Calculated properties

At the RPBE on r²SCAN geometries level, Cr diffusion via vacancies in hexagonal tantalum diboride [P6/mmm] (Ta-site substitutional–vacancy pair, vacancy also on the Ta site) (remark: not checked against measurements; activation energies built on it missed their lab check) shows a barrier to migration parallel to the (001) plane of 5.04 eV, an upper limit on the migration energy for diffusion in all three dimensions of 7.63 eV and an E_saddle,max (solute hops) − E_min (solute–vacancy pair) of 2.64 eV.
At the PBE0-D3(BJ)//ωB97X-D3(BJ) level, the post-reactive complex in the gas-phase reaction of TaH3I2 with H2 to give TaH4I and HI (singlet spin state) (remark: not checked against measurements) shows a relative enthalpy ΔH at 298 K (isolated reactants taken as zero) of 125.0 kJ/mol.
At the RPBE on rescaled r²SCAN geometries level, B trapped at a vacancy of N in V2N [P-31m] (the lowest of the inequivalent N sites, B next to 6 V, including the vacancy's formation, B taken from B2H6 with release of H2, removed N referred to the pure element) (remark: not checked against measurements) shows a heat of solution without zero-point correction of 1.76 eV and an energy of dissolution (r2SCAN ZPVE included) of 1.46 eV.
At the transition-state theory on HSE06-D3(BJ)//r²SCAN+rVV10 level, the reaction O-TiCl3* + H2O → O-TiCl2(OH)* + HCl (co-reactant's ligand exchange; following O-H* + TiCl4 → O-TiCl3* + HCl; the grafted Ti is bonded to one O and two OH of the surface) on α-Al2O3(0001) bearing 15.3 bridging OH per nm² (hydroxylated) (simulation box cross-sectional area: 1.37 nm2) (remark: r2SCAN+rVV10 missed its lab check on barriers; the products lie above the transition state) shows a log10 of the barrier-crossing rate in s⁻¹ per vacant site from the gas phase at 100 °C and 1 Torr of -1.0, a log10 of the barrier-crossing rate in s⁻¹ per vacant site from the gas phase at 200 °C and 1 Torr of -0.4, a log10 of the barrier-crossing rate in s⁻¹ per vacant site from the gas phase at 300 °C and 1 Torr of 0.0, a log10 of the barrier-crossing rate in s⁻¹ per vacant site from the gas phase at 400 °C and 1 Torr of 0.2, a log10(k/s⁻¹) from the adsorbed state at 100 °C of 0.0 and a log10(k/s⁻¹) from the adsorbed state at 200 °C of 2.5.
At the binary-encounter-Bethe (BEB) theory on G0W0 levels//ωB97X-D3(BJ) level, gaseous ZnS (name: zinc monosulfide) (remark: this method missed its lab check) shows a peak electron-impact TICS of 8.33 Å².
At the ωB97M-V//ωB97X-D3(BJ) level, the gas-phase dissociation Sc(NH2)(OiPr)2⁻ → Sc(NH2)(OiPr) + OiPr⁻ (remark: not checked against measurements) shows an E_diss at 0 K of 3.50 eV.
At the HSE06 hybrid DFT level, substitutional Fe on the Ga site next to substitutional Zn on the Ga site in gallium(III) nitride (M_tot = 4 μ_B at q = 0, M_tot = 5 μ_B at q = -1, metastable state at q = 0) (remark: such values missed their lab check) shows a Franck–Condon shift dFC in charge state 0, from the geometry of charge state -1 of 0.35 eV, a Huang-Rhys parameter for charge state 0, from the relaxed geometry of charge state -1 of 7.0, an effective phonon energy at charge 0, 0/-1 configuration coordinate of 39 meV, a Franck–Condon shift dFC in charge state -1, from the geometry of charge state 0 of 0.46 eV, a Huang-Rhys parameter for charge state -1, from the relaxed geometry of charge state 0 of 8.4 and an effective phonon energy at charge -1, 0/-1 configuration coordinate of 46 meV.
At the DD-RSH-CAM level, interstitial C in rhombohedral Bi2Se3 [R-3m] (remark: a lower state may be missing; spin-orbit coupling matters here, and is left out; this method missed its lab check) shows a (4+/3+) thermodynamic transition level above the valence band edge of 0.45 eV, a (4+/3+) thermodynamic transition level below the conduction band edge of 0.30 eV, a (3+/0) thermodynamic transition level above the valence band edge of 0.54 eV and a (3+/0) thermodynamic transition level below the conduction band edge of 0.21 eV.
According to DFT (PBEsol), wurtzite GaN co-doped with Mg (16.7% of cation sites) and Si (16.7% of cation sites) ((0001) film biaxially strained by 0%, one Ga32Mg8Si8N48 SQS, P reversal in 48 f.u., lowest path found, path unconstrained) (remark: not checked against measurements) has an activation barrier for ferroelectric switching of 93.9 meV per formula unit.
According to PBEsol ΔSCF on r²SCAN+rVV10 geometries, an F atom (bonded to H, and to Hf of the surface; donating an H bond to F) of intact adsorbed HF on amorphous HfO2 bearing 6.7 fluorine atoms per square nanometer (at a coverage of 0.84/nm²) (remark: not checked against measurements; one small patch, and a learned potential made the glass; the surface is metastable, as it has a lower form; at best metastable, as a reacted form is lower; a bond of the surface opens) has a F 1s XPS chemical shift referenced to the F atom bonded to H in the free HF molecule of -1.53 eV.
According to r²SCAN+rVV10, a single Cr adatom on fully H-passivated 4H-SiC(0001), one H on every outermost Si atom (remark: this method missed its lab check on barriers; the search for paths was incomplete; a saddle lies slightly off the traced path) has a hopping barrier along the easiest diffusion direction of 0.032 eV.
At the DD-PBE0 on HSE06 geometries level, substitutional Ga on the Ge site next to a missing O atom in rutile germania (charge 0, spin 1/2, about Cs symmetry, nucleus: Ga with 5 O at 1.86 to 1.95 Å, part of the defect, 2.95 Å from the atom with the most spin) (remark: this charge is never the stable one) shows a CQ(⁶⁹Ga) of 25.1 MHz and a net spin within the atom's Voronoi cell of 0.079 electrons.
At the r2SCAN meta-GGA level, the perfect screw dislocation in GaAs [F-43m] (Burgers vector 1/2⟨110⟩, line along ⟨110⟩, lowest core structure found, dipole array with cores 20 Å apart) (remark: not checked against measurements) shows a shortest Ga-As bond length at the dislocation core of 2.40 Å, a maximum Ga–As bond length at the dislocation core of 2.60 Å, a d(As-As) at the dislocation core of 2.52 Å and a d(Ga-Ga) at the dislocation core of 2.49 Å.
According to RPBE//rev-vdW-DF2, the dissociation of adsorbed Al(CH3)3 into adsorbed Al(CH3)2 and CH3 on the Al-terminated Al3Ti(110) surface precovered with 17.1 aluminum atoms per nm² (slab area 1.4 × 10⁻¹⁴ cm² per cell) (remark: the surface itself rearranges; the reactant is unbound in this method, so this means little) has an intrinsic activation energy of the surface step, from the adsorbed reactant of 0.15 eV.
At the RPBE level, vacancy-assisted diffusion of substitutional Pt on Co sites in alpha-cobalt (path: the lowest for long-range travel) (remark: a rival form or path lies close; this method missed its lab check) shows an activation volume for migration (positive when the barrier increases with pressure) of 0.9 Å^3, a rate of change of the diffusion barrier with equibiaxial tensile strain in the (001) plane of -74 meV/%, a lower limit over orientations of the slope of hopping barrier versus tensile strain, uniaxial loading along [100] of -42 meV/% and a max. dE_m/dε over orientations (uniaxial stress ∥ [100], tensile ε > 0) of 21 meV/%.
According to rev-vdW-DF2, the reaction SiH2I2* → SiH2I* + I* on Ni/Si-terminated NiSi(111) precovered with 5.2 I per nm² (slab area 1.16 × 10⁻¹⁴ cm² per cell) (remark: the surface itself rearranges) has an iodine-silicon distance in the activated complex (bond being broken) of 2.75 Å, an imaginary frequency of the transition state (magnitude, rigid slab) of 117 cm^-1, a net charge on the adsorbate at the saddle point (Bader partitioning) of -0.07 e and a zero-point energy correction to the forward activation energy of -0.03 eV.